DFT results

When MoO2Cl2 adsorbed on a full inhibitor layer of (diethylamino)trimethylsilane (bound by SiMe3(NEt2) + H* → SiC3H9* + C4H11N; 2.7 per nm²) on amorphous Al2O3 with 7.2 OH per nm² (1.11 nm² cell) is calculated with r2SCAN+rVV10 (remark: one patch of a glass that a learned potential made; the slab has a lower form), the shortest distance from the molecule's O to the surface's Al is 2.06 Å, the height of the precursor's Mo above the undisturbed layer's top heavy atom is -0.9 Å and the net Bader charge of the adsorbed molecule is -0.05 e.